HSE06 predicts that interstitial Ir (Ir_i) in 4H-SiC (space group P63mc) (net spin moment: 1 μB for charge +2, 0 μB for charge +1, metastable defect configuration for charge +2) (remark: one charge is never the lowest (negative U); such barriers missed their lab check, and real ones can be far lower) has a classical capture barrier from the configuration-coordinate curves (hole capture at charge +1) of 0.01 eV and a Marcus capture barrier (hole capture at charge +1) of 0.01 eV.

PBEsol predicts that AlN:Ca,Si (16.7 and 16.7 cat%, respectively), layered hexagonal structure with the layers fixed flat (fully relaxed Al32Ca8Si8N48 supercell, one special quasi-random structure) (remark: not checked against measurements) has a lattice constant a of 3.380 Å and a lattice constant c of 4.270 Å.

ωB97M-V//ωB97X-D3(BJ) gives gaseous Ga(dmae) (name: (2-dimethylaminoethoxo)gallium) (remark: not checked against measurements) a vertical ionization energy of 7.97 eV and an adiabatic ionization energy of 7.59 eV.

HSE06 predicts that 2% biaxially compressed free-standing ML 2H-WS2 containing one S_W defect (remark: such values missed their lab check) has a transition level above valence band (+1/0) of 0.24 eV, a transition level below conduction band (+1/0) of 2.31 eV, a transition level relative to the vacuum level (+1/0) of -5.79 eV, a transition level above valence band (0/-1) of 1.54 eV, a transition level below conduction band (0/-1) of 1.01 eV and a transition level relative to the vacuum level (0/-1) of -4.50 eV.

rev-vdW-DF2 gives RhCp(CO)2 adsorbed on Rh(111) precovered with 5.1 H per nm² (slab area 1.57 × 10⁻¹⁴ cm² per cell) a shortest bond from adsorbate Rh to surface Rh of 2.63 Å, a shortest bond from adsorbate C to surface Rh of 1.93 Å, a longest Rh-C bond length within the adsorbate of 2.31 Å, a longest C-C bond length within the adsorbate of 1.44 Å and a C-O bond length within the adsorbate of 1.18 Å.

rev-vdW-DF2//r²SCAN+rVV10 predicts that the reaction [C5H5N]* + Ru(PhEt)(Et-chd) → [C5H5N]Ru(PhEt)* + Et-chd (Ru(PhEt)(Et-chd) = (1-ethyl-1,4-cyclohexadiene)(ethylbenzene)ruthenium) at a full inhibitor layer of pyridine (bound by pyridine → pyridine*; 2.5 per nm²), less one molecule per cell, on bare ruthenium(0001) (1.57 nm² of surface per supercell) (remark: not checked against measurements) has a reaction energy (from the separated reactants to the separated products) of -1.20 eV.

ωB97M-V/C-PCM//B3LYP-D4 predicts that the H3PO4-aided aqueous reaction of water with the SiO2 model cluster Si(OH)F2-OSi(OH)3 that breaks the Si–O bond (3 extra explicit H2O, [etchant] = 1 M, associative pathway) (remark: this method missed its lab check; in ωB97M-V/SMD it lies below a neighboring minimum, so is no barrier from that side) has a Gibbs energy of the third transition state relative to the separated reactants (H transfer, 25 °C) of 51.8 kJ/mol.

ωB97M-V//ωB97X-D3(BJ) gives the gas-phase electron-impact dissociative ionization AlBr2I + e⁻ → I⁺ + AlBr2 + 2e⁻ (remark: not checked against measurements) a thermochemical threshold energy at 0 K of 13.69 eV.

HSE06 on r²SCAN+rVV10 geometries predicts that cerium-doped HfO2, orthorhombic, space group Pbcn (No. 60), 9.38% cation-site doping (fully relaxed Hf29Ce3O64 supercell, one special quasi-random structure) (remark: not checked against measurements) has a calculated band gap (counting any defect levels) of 4.07 eV.

HSE06 gives LaI2 (space group I4/mmm) (after r2SCAN structural relaxation) (remark: without dispersion, so weakly bound layers or chains may lie too far apart) a mean Fermi velocity of 6.09 ×10⁵ m/s.

ωB97M-V//ωB97X-D3(BJ) gives the reactant complex for gas-phase oxidative addition of Si2H6 to Pt(PF3)3 to give Pt(SiH3)2(PF3)3 (singlet state) (remark: not checked against measurements) an enthalpy at 298 K relative to the separated reactants of -40.8 kJ/mol.

HSE06 predicts that a B dopant on an O site (BO) in WO3 (space group P21/c) (occupying 4e with 2 W neighbours at an average 1.91 Å) (remark: this charge state isn't settled) has a distance from the B atom to its nearest neighbour, O (charge +5) of 1.34 Å, a displacement of the B atom from the lattice site (charge +5) of 1.64 Å, a distance from the B atom to its nearest neighbour, O (charge +4) of 1.36 Å and a displacement of the B atom from the lattice site (charge +4) of 1.80 Å.

rev-vdW-DF2 gives Ti(N(CH3)2)2(HCl)(NH2)Cl adsorbed on N/Ti-terminated TiN(100) (remark: this method missed its lab check) a formation energy (against Ti(s), CH4(g), NH3(g), HCl(g) and H2(g)) of -2.82 eV.

ωB97X-D3(BJ) predicts that gaseous CoOF⁻ (quartet, anion of: fluorooxocobalt) has a zero-point energy of 0.109 eV.

r²SCAN+rVV10 predicts that O3 adsorbed on fluorinated β-Ga2O3(010), with 2.9 terminal F and 8.7 bridging F per nm² (coverage 0.73 per nm², intact) (remark: the surface is metastable, as it has a lower form) has a shortest bond from adsorbate O to surface Ga of 2.08 Å and a largest change in O-O bond length on adsorption of 0.052 Å.

RPBE-D3//r²SCAN+rVV10 predicts that SiMe3(NMe2) adsorbed on hydroxylated anatase TiO2(001), with 4.7 terminal OH per nm² (coverage 0.78 per nm², intact) (remark: not checked against measurements; the real surface's reconstruction is left out; at best metastable, as a reacted form is lower in r2SCAN+rVV10) has an adsorption energy (negative if bound) of -0.96 eV.

rev-vdW-DF2 gives the reaction PH2* → PH* + H* on Al-terminated θ-CuAl2(001) (remark: this method missed its lab check) an activation barrier from the adsorbed reactant of 0.44 eV.

r²SCAN + Boltzmann transport with a constant mean free path predicts that NaTl-type LiCd (space group Fd-3m) (after r2SCAN structural relaxation) (remark: this method missed its lab check) has an ordinary weak-field Hall coefficient at 295 K (negative if electron-like) of 0.660 ×10⁻¹⁰ m³/C.

HSE06-D3(BJ)//r²SCAN+rVV10 gives the etch step F2(g) → F (on a further Si) + F (on the site's neighbour Si), with the surface's As-Si and Si-Si parted (the first reaction of F2 near the Si-Si back bond of (*Si)2(*SiF)SiF; doped with As; As in place of a subsurface Si, two bonds from the site) on F-terminated Si(100)-(2×1) (one F per dimer atom) (simulation box with 1.18 nm² in-plane area) (remark: for very heavy doping, and the dopant's effect is uncertain by about 0.1 eV; its k-points omit Γ, so the gap may be too wide) a calculated gap of the thin slab with its surface states (with the products adsorbed) of 1.49 eV.

rev-vdW-DF2//r²SCAN+rVV10 gives the reaction C5H7O2* + H2O → Hacac + OH* at a full inhibitor layer of acetylacetone (enol) (bound by Hacac → C5H7O2* + ½ H2; 2.7 per nm²) on bare copper(111) (1.48 nm² of surface per supercell) (remark: r2SCAN+rVV10 missed its lab check on layers' densities and losses; from a constrained structure, not a true saddle; includes a rearrangement of the surface) an activation barrier (from the adsorbed state) of 0.63 eV.

ωB97X-D3(BJ) predicts that gaseous SiMeEt⁺ (doublet, cation of: ethyl(methyl)silicon) has a zero-point energy of 2.751 eV.

r2SCAN gives a pair made of a vacant O site and a Zr dopant on a Hf site (VO–ZrHf) in baddeleyite-type HfO2 (O site with Hf coordination number 3 and average bond distance 2.08 Å, supercell moment 1 μB for charge +1, 0 μB for charge 0, metastable atomic arrangement for charge 0) (remark: such energies were too low in their lab check) a vertical emission energy if radiative (electron capture at charge +1) of 0.33 eV and a vertical photoionization energy (electron release from charge 0) of 2.19 eV.

r²SCAN+rVV10 gives a free-standing (110) film of 6 cation layers cut from tetragonal (P42/nmc) ZrO2 (indexed on a 3.6 × 3.6 × 5.2 Å cell, with 2 HF taken up on each face per 26 Å² cell) (remark: not checked against measurements; sensitive to the arrangement of H; the k-mesh can miss a band edge) an ionisation energy (mean of both faces) of 7.53 eV, an electron affinity (mean of both faces) of 2.79 eV and a calculated band gap (counting any surface states) of 4.73 eV.

HSE06 gives B on C's site in C (space group Fd-3m) (neutral, 1 unpaired electron) (remark: its small supercell probably lowers the symmetry; rough, as its electronic state depends on the k-points; the force constants are rough) a stretching force constant between B and C (the 2 nearest C) of 9.3 eV/Å², a stretching force constant between B and C (the 3rd nearest C) of 14.6 eV/Å² and a stretching force constant between B and C (the 4th nearest C) of 7.0 eV/Å².